compound & symmetry & theory & remark & result \\
\hline
monoclinic UScS$_{4}$ & C2/m & r2SCAN+rVV10 & - & energy per unit area required to peel a layer from the bulk 15.7 meV Å⁻²; layer exfoliation energy (ΔE$_{exf}$) 67 meV atom⁻¹; monolayer ionization energy 6.62 eV; electron affinity E$_{EA}$ of the free-standing monolayer 5.53 eV \\
monoclinic VCoSe$_{4}$ & Cm & r2SCAN+rVV10 & - & energy per unit area required to peel a layer from the bulk 24.0 meV Å⁻²; layer exfoliation energy (ΔE$_{exf}$) 78 meV atom⁻¹; electrostatic potential step across the monolayer 0.01 eV; monolayer thickness excluding van der Waals radii 3.27 Å; bulk layer spacing d 5.93 Å \\
rhombohedral ordered Sn$_{0.5}$Ge$_{0.5}$Te & R3m & r2SCAN+rVV10 & - & energy per unit area required to peel a layer from the bulk 25.8 meV Å⁻²; layer exfoliation energy (ΔE$_{exf}$) 98 meV atom⁻¹; exfoliation energy E$_{exf}$ referenced to a more stable stacking sequence 31.9 meV Å⁻²; electrostatic potential step across the monolayer 0.99 eV \\
orthorhombic Nb$_{2}$AsS$_{10}$ & P2$_{1}$2$_{1}$2 & r2SCAN+rVV10 & - & energy per unit area required to peel a layer from the bulk 13.3 meV Å⁻²; layer exfoliation energy (ΔE$_{exf}$) 47 meV atom⁻¹; monolayer ionization energy 5.31 eV; electron affinity E$_{EA}$ of the free-standing monolayer 3.86 eV \\
monoclinic PtTeSe & P2$_{1}$/m & r2SCAN+rVV10 & - & energy per unit area required to peel a layer from the bulk 22.5 meV Å⁻²; layer exfoliation energy (ΔE$_{exf}$) 98 meV atom⁻¹; exfoliation energy E$_{exf}$ referenced to a more stable stacking sequence 23.5 meV Å⁻² \\
CuP10 & P-1 & r2SCAN+rVV10 & - & energy per unit area required to peel a layer from the bulk 19.3 meV Å⁻²; layer exfoliation energy (ΔE$_{exf}$) 41 meV atom⁻¹; monolayer ionization energy 5.33 eV; electron affinity E$_{EA}$ of the free-standing monolayer 3.92 eV \\
monoclinic C$_{6}$H$_{6}$MnN$_{4}$S$_{2}$ & P2$_{1}$/c & r2SCAN+rVV10 & - & energy per unit area required to peel a layer from the bulk 15.7 meV Å⁻²; layer exfoliation energy (ΔE$_{exf}$) 25 meV atom⁻¹; monolayer ionization energy 4.67 eV; electron affinity E$_{EA}$ of the free-standing monolayer 1.76 eV \\
monoclinic VMnBr$_{4}$ & P2/m & r2SCAN+U+rVV10 & - & energy per unit area required to peel a layer from the bulk 13.1 meV Å⁻²; layer exfoliation energy (ΔE$_{exf}$) 55 meV atom⁻¹; monolayer ionization energy 6.09 eV; electron affinity E$_{EA}$ of the free-standing monolayer 2.90 eV \\
rhombohedral NpO$_{2}$F$_{2}$ & R$\bar{3}$m & r2SCAN+rVV10 & - & energy per unit area required to peel a layer from the bulk 12.0 meV Å⁻²; layer exfoliation energy (ΔE$_{exf}$) 36 meV atom⁻¹; monolayer ionization energy 8.06 eV \\
ZnPt3O8 & R-3m & r2SCAN+rVV10 & - & energy per unit area required to peel a layer from the bulk 27.5 meV Å⁻²; layer exfoliation energy (ΔE$_{exf}$) 77 meV atom⁻¹; exfoliation energy E$_{exf}$ referenced to a more stable stacking sequence 28.4 meV Å⁻²; density of states D(E$_{F}$) of the free-standing layer 0.35 per eV per atom \\
rhombohedral FrSbO$_{3}$ & R$\bar{3}$ & r2SCAN+rVV10 & - & energy per unit area required to peel a layer from the bulk 9.4 meV Å⁻²; layer exfoliation energy (ΔE$_{exf}$) 24 meV atom⁻¹; monolayer ionization energy 4.00 eV \\
orthorhombic LiCsO & Cmce & r2SCAN+rVV10 & - & energy per unit area required to peel a layer from the bulk 15.5 meV Å⁻²; layer exfoliation energy (ΔE$_{exf}$) 54 meV atom⁻¹; monolayer ionization energy 1.97 eV; electron affinity E$_{EA}$ of the free-standing monolayer 0.67 eV \\
CrO2F2 & P21/c & r2SCAN+rVV10 & - & energy per unit area required to peel a layer from the bulk 16.5 meV Å⁻²; layer exfoliation energy (ΔE$_{exf}$) 35 meV atom⁻¹; monolayer ionization energy 9.26 eV; electron affinity E$_{EA}$ of the free-standing monolayer 6.15 eV \\
trigonal MoS$_{2}$ & P$\bar{3}$m1 & r2SCAN+rVV10 & - & energy per unit area required to peel a layer from the bulk 25.5 meV Å⁻²; layer exfoliation energy (ΔE$_{exf}$) 76 meV atom⁻¹; exfoliation energy E$_{exf}$ referenced to a more stable stacking sequence 25.7 meV Å⁻²; density of states D(E$_{F}$) of the free-standing layer 0.35 per eV per atom; work function of the layer 5.25 eV \\
trigonal Mn$_{2}$MgO$_{8}$ & P$\bar{3}$m1 & r2SCAN+rVV10 & - & energy per unit area required to peel a layer from the bulk 20.8 meV Å⁻²; layer exfoliation energy (ΔE$_{exf}$) 51 meV atom⁻¹; monolayer ionization energy 8.72 eV; electron affinity E$_{EA}$ of the free-standing monolayer 6.62 eV; monolayer thickness excluding van der Waals radii 6.57 Å \\
C15H10AgN5O4 & P2_1 & r2SCAN+rVV10 & - & energy per unit area required to peel a layer from the bulk 16.9 meV Å⁻²; layer exfoliation energy (ΔE$_{exf}$) 10 meV atom⁻¹; monolayer ionization energy 5.11 eV; electron affinity E$_{EA}$ of the free-standing monolayer 2.54 eV \\
rhombohedral Mn$_{3}$SrBr$_{8}$ & R$\bar{3}$m & r2SCAN+U+rVV10 & - & energy per unit area required to peel a layer from the bulk 11.5 meV Å⁻²; layer exfoliation energy (ΔE$_{exf}$) 54 meV atom⁻¹; monolayer ionization energy 7.12 eV; electron affinity E$_{EA}$ of the free-standing monolayer 3.28 eV \\
trigonal Ga$_{2}$MgBr$_{2}$Cl$_{6}$ & P$\bar{3}$ & r2SCAN+rVV10 & The exfoliation energy lies outside the usual range, so it may be wrong & energy per unit area required to peel a layer from the bulk 4.9 meV Å⁻²; layer exfoliation energy (ΔE$_{exf}$) 15 meV atom⁻¹; monolayer ionization energy 8.04 eV; electron affinity E$_{EA}$ of the free-standing monolayer 3.62 eV; monolayer thickness excluding van der Waals radii 9.09 Å \\
monoclinic C$_{10}$H$_{14}$Cu$_{2}$I$_{2}$N$_{4}$Se$_{2}$ & P2$_{1}$/c & r2SCAN+rVV10 & - & energy per unit area required to peel a layer from the bulk 21.1 meV Å⁻²; layer exfoliation energy (ΔE$_{exf}$) 26 meV atom⁻¹; monolayer ionization energy 3.08 eV \\
Ta2PTe2 & R-3m & r2SCAN+rVV10 & - & energy per unit area required to peel a layer from the bulk 21.4 meV Å⁻²; layer exfoliation energy (ΔE$_{exf}$) 50 meV atom⁻¹; exfoliation energy E$_{exf}$ referenced to a more stable stacking sequence 24.6 meV Å⁻²; density of states D(E$_{F}$) of the free-standing layer 0.36 per eV per atom; work function of the layer 4.44 eV \\
rhombohedral CuPt$_{3}$Ba$_{8}$ & R$\bar{3}$m & r2SCAN+rVV10 & - & energy per unit area required to peel a layer from the bulk 31.5 meV Å⁻²; layer exfoliation energy (ΔE$_{exf}$) 190 meV atom⁻¹; exfoliation energy E$_{exf}$ referenced to a more stable stacking sequence 31.8 meV Å⁻²; density of states D(E$_{F}$) of the free-standing layer 0.89 per eV per atom; work function of the layer 2.65 eV \\
CrSeS & P63mc & r2SCAN+rVV10 & - & energy per unit area required to peel a layer from the bulk 21.9 meV Å⁻²; layer exfoliation energy (ΔE$_{exf}$) 65 meV atom⁻¹; exfoliation energy E$_{exf}$ referenced to a more stable stacking sequence 22.7 meV Å⁻²; electrostatic potential step across the monolayer 0.69 eV \\
monoclinic AuNaBr$_{4}$ & P2$_{1}$/c & r2SCAN+rVV10 & - & energy per unit area required to peel a layer from the bulk 14.5 meV Å⁻²; layer exfoliation energy (ΔE$_{exf}$) 71 meV atom⁻¹; monolayer ionization energy 7.23 eV \\
orthorhombic TaSe$_{2}$ & Fmm2 & r2SCAN+rVV10 & - & energy per unit area required to peel a layer from the bulk 20.9 meV Å⁻²; layer exfoliation energy (ΔE$_{exf}$) 72 meV atom⁻¹; exfoliation energy E$_{exf}$ referenced to a more stable stacking sequence 22.3 meV Å⁻² \\
InI2Br & P1 & r2SCAN+rVV10 & - & energy per unit area required to peel a layer from the bulk 11.7 meV Å⁻²; layer exfoliation energy (ΔE$_{exf}$) 64 meV atom⁻¹; electrostatic potential step across the monolayer 0.20 eV \\
orthorhombic VIrTe$_{4}$ & Pmn2$_{1}$ & r2SCAN+rVV10 & - & energy per unit area required to peel a layer from the bulk 25.8 meV Å⁻²; layer exfoliation energy (ΔE$_{exf}$) 103 meV atom⁻¹; density of states D(E$_{F}$) of the free-standing layer 0.32 per eV per atom; work function of the layer 4.92 eV; monolayer thickness excluding van der Waals radii 3.71 Å \\
monoclinic BiCmI$_{6}$ & C2 & r2SCAN+rVV10 & - & energy per unit area required to peel a layer from the bulk 11.1 meV Å⁻²; layer exfoliation energy (ΔE$_{exf}$) 69 meV atom⁻¹; exfoliation energy E$_{exf}$ referenced to a more stable stacking sequence 11.4 meV Å⁻² \\
Sb4O5Cl2 & P21/c & r2SCAN+rVV10 & - & energy per unit area required to peel a layer from the bulk 33.6 meV Å⁻²; layer exfoliation energy (ΔE$_{exf}$) 105 meV atom⁻¹; rigid-layer exfoliation energy 42.4 meV Å⁻² \\
Rh3Bi2Te2 & C2/m & r2SCAN+rVV10 & - & energy per unit area required to peel a layer from the bulk 34.0 meV Å⁻²; layer exfoliation energy (ΔE$_{exf}$) 118 meV atom⁻¹; density of states D(E$_{F}$) of the free-standing layer 0.53 per eV per atom; work function of the layer 4.26 eV; monolayer thickness excluding van der Waals radii 4.40 Å \\
rhombohedral NiSr & R$\bar{3}$m & r2SCAN+rVV10 & - & energy per unit area required to peel a layer from the bulk 49.9 meV Å⁻²; layer exfoliation energy (ΔE$_{exf}$) 177 meV atom⁻¹; density of states D(E$_{F}$) of the free-standing layer 0.37 per eV per atom; work function of the layer 2.95 eV; monolayer total magnetic moment 0.57 μB per formula unit \\
rhombohedral InPdSr$_{2}$ & R3m & r2SCAN+rVV10 & - & energy per unit area required to peel a layer from the bulk 34.6 meV Å⁻²; layer exfoliation energy (ΔE$_{exf}$) 162 meV atom⁻¹; density of states D(E$_{F}$) of the free-standing layer 0.79 per eV per atom; work function of the layer 2.74 eV; monolayer total magnetic moment 0.27 μB per formula unit \\
rhombohedral Sr$_{2}$N & R$\bar{3}$m & r2SCAN+rVV10 & - & energy per unit area required to peel a layer from the bulk 62.5 meV Å⁻²; layer exfoliation energy (ΔE$_{exf}$) 263 meV atom⁻¹; density of states D(E$_{F}$) of the free-standing layer 0.53 per eV per atom; work function of the layer 3.57 eV; monolayer thickness excluding van der Waals radii 2.73 Å \\